hexagonal TiN (titanium(III) nitride) (space group P6$_{3}$/mmc), started as wurtzite
functional: MACE-MPA-0 (machine-learned potential)
E − E$_{rocksalt}$: 131.5 meV/atom

zinc-blende strontium monoxide (space group F$\bar{4}$3m)
functional: AM05
E − E$_{rocksalt}$: 152.2 meV/atom